Computed values

* α-cristobalite SiO₂(101) with 4.9 Q³ silanols/nm², C atom (in a molecule with no bond to the surface; bonded to 3 H and N; one of 6 alike) of intact adsorbed SiH(NMe2)3, at a coverage of 0.61/nm²: r²SCAN+rVV10 d_min(C–H) 1.09 angstrom, longest C–H bond length 1.10 angstrom, C–N bond length 1.45 angstrom, vertical position with respect to the top non-H surface atom prior to adsorption 1.6 angstrom
* amorphous Al₂O₃ with 7.2 OH per 100 Å² of surface, reaction [C6H5S]* + MoCl5 → Cl* + [C6H5S]MoCl4 at a full inhibitor layer of benzenethiol (bound by PhSH + OH* → C6H5S* + H2O; 2.7 per nm²), less one molecule per cell,, supercell area 1.11 nm², p_gas = 10 Pa: transition-state theory on optB88-vdW//r²SCAN+rVV10 (remark: not checked against measurements; an unconfirmed saddle; one patch of a glass that a learned potential made; the slab has a lower form; with estimated vibrations) log10(net TOF / s⁻¹) at 250 °C, without competing reactions 4.1, log10(net TOF / s⁻¹) at 400 °C, without competing reactions 4.1, log10(net TOF / s⁻¹) at 550 °C, without competing reactions 3.9
* formation of the Be(OH)⁺/OH⁻ ion pair in electron collisions with free Be(OH)₂ molecules: B2GP-PLYP-D3(BJ)//ωB97X-D3(BJ) (remark: not checked against measurements) thermochemical threshold at 0 K 12.35 eV
* missing oxygen atom in amorphous In-Ga-Zn oxide with In, Ga and Zn in the atomic ratio 1:4:1, N = 174 atoms, sample 1, E_F − E_CBM = 0, with respect to ½O₂: HISS (remark: a learned potential made the glass; not checked against measurements; corrected for the glass's own relaxation; a lower path may be missing) sum of the lowest formation energy and the long-range migration barrier, charge +2 5.37 eV
* the aqueous cleavage of the Ge-H bond of GeH(GeH3)2-H (a cluster model of germanium) by F⁻, no further explicit waters, etchant at 1 mol/L, direct path with no adduct: ωB97M-V/SMD//B3LYP-D4 (remark: this method missed its lab check; rough, as its top isn't a saddle; with so few waters the separated reactants lie too high, so the etchant seems too reactive; ωB97M-V's barriers for Ge and SiGe are far above those from measured etch rates) gas-phase electronic contribution to the activation free energy at 25 °C 39.7 kJ mol⁻¹, implicit-solvent correction to the activation free energy at 25 °C 57.8 kJ mol⁻¹, ZPE correction to the activation free energy at 25 °C -7.8 kJ mol⁻¹, thermal enthalpy part of the Gibbs energy barrier at 25 °C 1.7 kJ mol⁻¹, −TΔ‡S (25 °C) 21.9 kJ mol⁻¹
* the reaction HMe-amd* → Me-amd* + H* on Rh(111), HMe-amd: N,N'-dimethylacetamidine, Me-amd: N,N'-dimethylacetamidinate: harmonic transition-state theory on RPBE//rev-vdW-DF2 200 °C forward rate constant, log10(k/s⁻¹) 11.3, 300 °C forward rate constant, log10(k/s⁻¹) 11.9, 400 °C forward rate constant, log10(k/s⁻¹) 12.3, log10 of the reverse reaction rate per site in s⁻¹ at unit coverages and 300 °C 5.9, log10 of the reactive sticking coefficient at 300 °C -6.9
* a-Al₂O₃/a-In₃GaZn₂O₈ stack, O vacancy with added 2 H (charge +4; 0.3 Å into the amorphous In3GaZn2O8 from the interface; nearest its centre are O at 2.0 Å, In at 2.2 Å and O at 2.3 Å) in a stack: PBEsol on HSE06 geometries (remark: atoms' shifts narrowly missed their lab check; one small model of the interface; includes a wider rearrangement of the stack; the passivant doesn't stay bonded at the defect; a lower structure may be missing) defect-induced O 1s BE shift in the initial-state approximation (one atom, 2.8 Å from the defect center) 0.90 eV, defect-induced Al 2p BE shift in the initial-state approximation (one atom, 2.9 Å from the defect center) 1.30 eV, defect-induced O 1s BE shift in the initial-state approximation (one atom, 3.0 Å from the defect center) 0.36 eV, defect-induced O 1s BE shift in the initial-state approximation (one atom, 3.2 Å from the defect center) 0.81 eV, defect-induced Al 2p BE shift in the initial-state approximation (one atom, 3.2 Å from the defect center) 1.34 eV, defect-induced Zn 2p BE shift in the initial-state approximation (one atom, 4.0 Å from the defect center) 0.33 eV
* aqueous-phase HF₂⁻-induced scission of the silicon–nitrogen bond in SiH₃-NHSiH₃ (a cluster representing hydrogen-rich nitride or polysilazane), 3 added explicit waters, c(etchant) = 1 mol/L, along the associative path: LC-ωPBE-D3(BJ)/SMD//B3LYP-D4 (remark: this method missed its lab check; ωB97M-V's Si-N barriers are far below those from measured etch rates) activation free energy at 25 °C (largest rise from the reactants or any earlier minimum) 47.2 kJ mol⁻¹, log10(k_Eyring/s⁻¹) per bond at 25 °C with 1 mol/L etchant 4.5
* F₂ adsorbate on a substrate-free WSe₂ monolayer, coverage 0.66 per nm², reacted: split into 2 × F (on Se), 1 F-F bond opened: r²SCAN+rVV10 min. d(F–Se), adsorbate F to surface Se 1.84 angstrom
* interstitial H in amorphous In-Zn-O with an In/Zn atomic ratio of 5/1, 174-atom model no. 7: r²SCAN + transition-state theory (remark: a learned potential made the glass; not checked against measurements) H/D diffusivity ratio, D_H/D_D, at 100 °C 3.3, H/D diffusivity ratio, D_H/D_D, at 200 °C 2.5, H/D diffusivity ratio, D_H/D_D, at 300 °C 2.1, H/D diffusivity ratio, D_H/D_D, at 400 °C 1.9
* polar dissociation of an isolated NiCl(NH₂) molecule to Ni(NH₂)⁺ and Cl⁻ by electron impact: ωB97M-V//ωB97X-D3(BJ) (remark: not checked against measurements) thermochemical threshold at 0 K 8.19 eV
* gas-phase reaction AlCl2(OAc) → AlCl2 + OAc: ωB97M-V//PBE0-D3(BJ) (remark: not checked against measurements) bond dissociation enthalpy at 298 K 587.1 kJ mol⁻¹, reaction Gibbs free energy at 298 K and 1 bar 530 kJ mol⁻¹, reaction Gibbs free energy at 500 K and 1 bar 490 kJ mol⁻¹, reaction Gibbs free energy at 700 K and 1 bar 451 kJ mol⁻¹
* parallel-plate capacitor of wurtzite-type AlN(0001) with both Al(110) plates grounded, 8 cation planes thick, fcc Al strained to fit the film, abrupt single-domain model, at the interface that the polarization points toward: r²SCAN+rVV10 (remark: not checked against measurements) interfacial separation (outermost film cations to first electrode plane) 2.50 angstrom, buckling of the interfacial electrode plane 0.12 angstrom, net Bader charge on the half of the electrode adjacent to the interface -3.56 e/nm², mean Bader charge q_Bader of the film's outermost N -2.41 e, max. height of film N above the film's terminating cation layer -0.59 angstrom
* amorphous In-Ga-Zn-O (In:Ga:Zn = 5:1:6), O atom (bonded to 2 In, 1 Ga and 1 Zn; 3.62 Å from the defect) at interstitial H (charge +1; as a hydroxyl; nearest metals Zn at 2.5 Å, Zn at 2.6 Å, In at 2.6 Å, In at 2.6 Å and In at 2.8 Å): HSE06 on r²SCAN geometries (remark: such values missed their lab check; a learned potential made the glass; the sign means little, as η is near 1) ¹⁷O quadrupole coupling C_Q (eQV_zz/h) -2.44 MHz
* Al3Ti (I4/mmm), (103) surface, outer planes as cut: Al/Ti/Al/Al at depths of 0.0/0.6/1.1/1.7 Å, axes: 3.8 × 3.8 × 8.6 Å: RPBE//rev-vdW-DF2 (remark: not checked against measurements) specific surface energy (at mid-range chemical potentials) 2.06 J/m2
* twofold-coordinated N with a dangling bond (bonded to two Si) near Si₃N₄/Al₀.₂₅Ga₀.₇₅N interfaces on polar Al₀.₂₅Ga₀.₇₅N faces, 1.8 Å into the amorphous Si3N4 from interface 2, the N face, (000-1), of Al0.25Ga0.75N against Si3N4, total charge 0, reaction: among the atoms of N• + H2, a step that breaks N-H and N-H and forms N-Si, N-H and Si-H: r²SCAN + transition-state theory with a kT/h prefactor (remark: one path at one site in one model; a more direct path may be much lower; the products have a lower arrangement; not checked against measurements) log10 k_r (s⁻¹, ZPE-corrected, T = 125 °C) 9.4, log10 k_r (s⁻¹, ZPE-corrected, T = 400 °C) 11.1
* dissociative electron attachment to gas-phase SiF₂(OSiH₃) producing SiF₂⁻ and SiH₃O: r²SCAN-D4//ωB97X-D3(BJ) (remark: not checked against measurements) thermochemical threshold at 0 K 3.27 eV
* cubic ZrO₂ (111) slab model (space group P4̄3m, 5 cation layers, no substrate), at +1.5% biaxial strain, bare, held to its symmetry: r²SCAN+rVV10 (remark: not checked against measurements; keeps its phase only while its symmetry is held) effective coordination number (ECoN) of cation layer 1 from the higher-vacuum-level surface 6.3, effective coordination number (ECoN) of cation layer 2 from the higher-vacuum-level surface 7.2, effective coordination number (ECoN) of cation layer 3 from the higher-vacuum-level surface 7.2, effective coordination number (ECoN) of cation layer 4 from the higher-vacuum-level surface 7.2, effective coordination number (ECoN) of cation layer 5 from the higher-vacuum-level surface 6.2
* TiSi2 (Fddd), 0.2 at.% excess Si, with a the shortest axis and c the longest: r²SCAN + dilute-defect thermodynamics (remark: this method missed its lab check on diffusion in compounds) c-axis effective activation energy for diffusion mediated by Si vacancies at 300 °C, E_f + E_m 4.28 eV, c-axis effective activation energy for diffusion mediated by Ti vacancies at 300 °C, E_f + E_m 4.30 eV, E_a,eff for Si_i-mediated diffusion along [001] at 300 °C (formation + migration) 1.66 eV, E_a,eff for Ti_i-mediated diffusion along [001] at 300 °C (formation + migration) 6.94 eV
* calcium fluoride (CaF₂) (Fm3̄m), O_F defect, lowest formation energy configuration for each q: HSE06 hybrid DFT (remark: not checked against measurements) change in defect formation energy at -1.5% volumetric strain under hydrostatic deformation, charge state -1, Fermi level at the VBM 46 meV, change in defect formation energy at +1.5% volumetric strain under hydrostatic deformation, charge state -1, Fermi level at the VBM -48 meV, ΔE_f at -2% biaxial strain in the (001) plane, lowest-energy defect orientation, q = -1, E_F = E_VBM 29 meV, ΔE_f at +2% biaxial strain in the (001) plane, lowest-energy defect orientation, q = -1, E_F = E_VBM -207 meV, change in defect formation energy at -1% strain under uniaxial stress along [110] for charge state -1, most favorable orientation, Fermi level at the VBM 4 meV, change in defect formation energy at +1% strain under uniaxial stress along [110] for charge state -1, most favorable orientation, Fermi level at the VBM -27 meV
* Si(100)-(2×1) surface with every surface dimer terminated by one F per atom, etch step (*Si)GeF3 + *Si-F → *Si + *Si + GeF4(g) (GeF4 leaving, with a neighbour's F; once the site has reacted with 2 F2; Ge in place of the reacting Si atom), 1.18 nm² supercell: HSE06-D3(BJ)//r²SCAN+rVV10 (remark: r2SCAN+rVV10 missed its lab check on barriers) activation energy E_a 2.42 eV, reverse barrier from the adsorbed products 0.56 eV, overall activation energy with desorption included, taken as the largest climb from any state to a later one 2.42 eV
* wurtzite AlN (P63mc), interstitial Li, charge +1, no free-carrier scattering, 1e20 defects/cm³, averaged over directions: PBEsol (partly with r²SCAN force constants) + T-matrix and Boltzmann transport (remark: the same calculation in r2SCAN missed its lab check on dopants that give free carriers; the defect's scattering is probably a little low) lattice thermal conductivity at room temperature with defect scattering from force-constant changes only (defect mass neglected) 227 W/(m K)
* amorphous InGaZnO4, O atom (bonded to 2 In and 1 Ga at 1.85 to 2.14 Å) (the lower in coupling of 2 such), defect-free, quenched sample 4: LAK on r²SCAN geometries (remark: such values missed their lab check; a learned potential made the glass) ¹⁷O quadrupole coupling C_Q (eQV_zz/h) -3.48 MHz
* amorphous Al₂O₃ layer contacted on both sides by Ru(0001), Al atom (bonded to 3 O at 1.77 to 1.85 Å and 2 Ru at 2.52 to 2.92 Å; 2.3 Å into the amorphous Al2O3 from the electrode's outer plane) in a stack: LAK ΔSCF on r²SCAN geometries (remark: atoms' shifts narrowly missed their lab check; one small model of the interface; the stack has a lower, rebuilt form; the oxide's binding energies are probably too high) binding energy of the aluminum 2p core level from the Fermi energy, calibrated using one experimental line 73.72 eV